First-principles data

formula  system  theory  remark  bond strength (BDE, 0 K) [eV]
reaction W(CO)5(NH3)(g) → W(CO)4(NH3)(g) + CO(g)  -  B2GP-PLYP-D3(BJ)//ωB97X-D3(BJ)  not checked against measurements  1.88
gas-phase dissociation GeH2(OMe)2 → GeH(OMe)2 + H  -  PBE0-D3(BJ)//ωB97X-D3(BJ)  not checked against measurements  3.35
reaction Nb(NH2)3(g) → Nb(NH2)2(g) + NH2(g)  -  PBE0-D3(BJ)//ωB97X-D3(BJ)  not checked against measurements  3.81
the gas-phase dissociation Ru(C4H6)(CO) → Ru(C4H6) + CO  ligand: butadiene  B2GP-PLYP-D3(BJ)//ωB97X-D3(BJ)  not checked against measurements  2.45
gas-phase dissociation SiH2(vinyl) → SiH2 + C2H3  -  ωB97M-V//ωB97X-D3(BJ)  not checked against measurements  3.09
gas-phase dissociation Mo(NtBu)2Cl2 → Mo(NtBu)Cl2 + NtBu  -  ωB97M-V//ωB97X-D3(BJ)  not checked against measurements; the double hybrid and the other functionals disagree  4.18
F atom loss from gaseous CFBr3 to form CBr3  -  B2GP-PLYP-D3(BJ)//ωB97X-D3(BJ)  not checked against measurements  4.32
gas-phase dissociation TiCl2(NMe2) → TiCl2 + NMe2  -  r2SCAN-D4//ωB97X-D3(BJ)  not checked against measurements  3.50
gas-phase dissociation ZrCl(OMe)2 → ZrCl(OMe) + OCH3  -  PBE0-D3(BJ)//ωB97X-D3(BJ)  not checked against measurements; a ground state's spin is unsure  5.02
reaction Co(SiCl3)(CO)4(g) → Co(CO)4(g) + SiCl3(g)  -  PBE0-D3(BJ)//ωB97X-D3(BJ)  not checked against measurements; the double hybrid and the other functionals disagree  2.45
gas-phase dissociation AlMe(iPr) → Al(iPr) + CH3  -  B2GP-PLYP-D3(BJ)//ωB97X-D3(BJ)  not checked against measurements  1.86
the gas-phase dissociation CoCp(N2) → CoCp + N2  -  B2GP-PLYP-D3(BJ)//ωB97X-D3(BJ)  not checked against measurements  1.20
gas-phase dissociation GaMe(hfac) → GaMe + hfac  hfac: hexafluoroacetylacetonato  r2SCAN-D4//ωB97X-D3(BJ)  not checked against measurements  3.51
gas-phase dissociation InCl(OEt) → In(OEt) + Cl  -  PBE0-D3(BJ)//ωB97X-D3(BJ)  not checked against measurements  2.11
gas-phase dissociation n-C3F7I → C2F5 + CF2I  parent molecule: heptafluoro-1-iodopropane  ωB97M-V//ωB97X-D3(BJ)  not checked against measurements  3.74
gas-phase dissociation Si(nBu)F2 → SiF2 + nBu  -  CCSD(T)//ωB97X-D3(BJ)  not checked against measurements  1.62